formula, system, theory, remark, "log10 r (r in s⁻¹ per free site) from the gas phase at 1 Torr, 250 °C", "log10 r (r in s⁻¹ per free site) from the gas phase at 1 Torr, 350 °C", "lg(k/s⁻¹) at 150 °C, reactant already adsorbed", "lg(k/s⁻¹) at 250 °C, reactant already adsorbed", "lg(k/s⁻¹) at 350 °C, reactant already adsorbed"
a-AlF₃, "ligand transfer F* + SiHCl(CH3)2 → Cl* + SiHF(CH3)2, which hands Cl to a top Al atom (originally bonded to 5 F), 1.39 nm² cell", transition-state theory on ωB97M-V//r2SCAN+rVV10, r2SCAN+rVV10 missed its lab check on barriers; a higher saddle may lie on the way; one site of one small amorphous model; the barrier may be largely the molecule's release from another site, -2.4, -1.9, -3.5, -0.5, 1.6